Simulation summary

* CH₃C(CH₂)NC adsorbate on the Ni/Si-terminated NiSi(111) slab with a pre-existing Si adlayer of 13.0 atoms nm⁻², 1.16 nm² of surface per periodic cell: optB88-vdW//rev-vdW-DF2 (remark: the same calculation in rev-vdW-DF2 missed its lab check on clean surfaces; the surface itself rearranges; the clean surface was searched harder than the layer) adsorption energy difference from the bare surface (positive if weaker) 0.53 eV
* zincblende GaAs [F4̄3m], silicon–vacancy defect pair (Si_As–v_Ga), charge -1, spin 1/2, about Cs symmetry, nucleus: Ga with 4 As at 2.45 to 2.47 Å, 2.46 Å from the atom with the most spin, mean of 2 alike: PBEsol on HSE06 geometries (remark: this charge is never the stable one; not a gapped ground state in this method; the isotropic part lacks core polarization) ⁶⁹Ga isotropic hyperfine coupling -11.6 MHz, axial hyperfine coupling constant b of ⁶⁹Ga (with A∥ = a + 2b) 3.72 MHz
* H_i defect in amorphous In-Si-Zn oxide, cation ratio In:Si:Zn = 3:1:2, charge state -1, H bonded to two In atoms (1.79 and 2.35 Å), closest O 2.67 Å away from H: r²SCAN (remark: a learned potential made the glass; this method's wavenumbers just missed their lab check) ω_max of H (harmonic) 1551 cm-1, QTAIM charge of H -0.41 e
* wurtzite ZnO, nitrogen–lithium defect pair (N_O–Liᵢ), charge 0, Cs symmetry, atom: the defect's Li, with 2 O, 1 N and 6 Zn as neighbours: r²SCAN largest eigenvalue of the on-site force-constant matrix (all other atoms held fixed) 8.01 eV/Å², intermediate principal value of the onsite force-constant tensor Φ_ii (all other atoms clamped) 6.92 eV/Å², self-force constant along the softest principal axis with the rest of the lattice frozen 4.28 eV/Å²